| crystal | system | method | remark | result |
|---|---|---|---|---|
| dissociation of adsorbed AlClF2 into AlClF* and F* on Al-terminated Al3Ti(110) | - | rev-vdW-DF2 | this method puts whole depositions too far uphill | reaction energy with each species adsorbed separately 0.50 eV |
| melt-quenched amorphous InGaZnO4 (quench rate 270 K/ps) | O atom (bonded to 2 In and 2 Ga; 3.96 Å from the defect) at interstitial H (charge -1; as a hydroxyl; nearest metals Ga at 2.5 Å, Ga at 2.6 Å, Zn at 2.6 Å, In at 2.7 Å and Ga at 2.8 Å) | HSE06 on r²SCAN geometries | such values missed their lab check; a learned potential made the glass; it may ionize in a larger cell; metals trap two of the electrons, and in HSE06 such forms are almost never as stable as charge +1; includes a lasting rearrangement of the glass | C_Q (e²qQ/h) of ¹⁷O 5.54 MHz |
| gaseous VMe3 | name: trimethylvanadium | ωB97X-D3(BJ) | - | Hirshfeld partial charge on vanadium 0.56 e; q_Hirshfeld per Me ligand -0.18 e; Hirshfeld atomic spin population of vanadium 2.00; spin population (Hirshfeld) of each Me ligand 0 |
| aqueous H2O2 etch step on an oxidized Ge nitride surface (cluster Ge(OH)3-NH2, Ge-N bond broken, O-O bond kept) | 3 further explicit waters, etchant at 1 mol/L, associative path | ωB97M-V/C-PCM//B3LYP-D4 | this method missed its lab check | free energy of the pre-reaction complex with respect to the isolated reactants at 25 °C 12.8 kJ/mol; ΔG(separated reactants → TS1) for Ge-O formation with 2 H transfers at 25 °C 50.6 kJ/mol; Gibbs free energy of the first intermediate (adduct) relative to the separated reactants at 25 °C -15.2 kJ/mol; Gibbs energy at 25 °C of the second transition state, where the germanium–oxygen bond forms, referenced to infinitely separated reactants 24.0 kJ/mol; second-intermediate free energy referenced to the free reactants (adduct, 25 °C) 11.8 kJ/mol; Gibbs free energy of TS3 (3 H transfers) relative to the separated reactants at 25 °C 38.9 kJ/mol |